Computed values

compound, space group, system, functional, remark, specific surface energy [J/m2], measured
Ni₃Sb₂Sn₂ (001) surface, C2/m, 10.4 Å film, GGA-PBE, -, 0.64, -
MoSi₄Ti (110) surface, F222, 6.1 Å film, PW91, doubtful: it includes the strain energy of another functional's geometry, 2.34, -
AgIn (11-20) surface, P-6m2, 7.9 Å film, DFT-LDA, -, 0.73, -
Ta2O5, Pmmn, "(100) surface, 7.7 Å film", GGA-PBE, doubtful: it includes the strain energy of another functional's geometry, 0.62, -
4H hexagonal metallic silver (0001) surface, -, 11.8 Å film, r2SCAN meta-GGA, -, 0.89, Ag (Fm-3m): mean surface energy = 1.14 J/m² (crystal-vapor)
FeMnNi (110) surface, I4mm, 6.9 Å film, MEAM (force field), not the ground state, 1.94, -
MoN₂Zr (11-20) surface, P-6m2, 4.4 Å film, PET-OMAD-S (machine-learned potential), -, 2.32, -
As₂In₃Sb (100) surface, I-4m2, 6.6 Å film, GGA-PBEsol, -, 0.54, -